First-principles data

With r2SCAN meta-GGA, we obtain for Fe3Co in No. 166 an E_form of -0.10 eV/atom.
With r2SCAN+rVV10 shifted to the HSE06 gap, we obtain for Ca3Pm2UAs6 in No. 12 a refractive index in the long-wavelength limit of 3.57, an electronic contribution to the dielectric constant of 12.7, a refractive index at 589 nm of 4.49, a zero-frequency electronic birefringence Δn(0) of 0.237, a double refraction for 589 nm light of 1.626 and a direct absorption onset at α = 1 μm⁻¹ of 1.17 eV.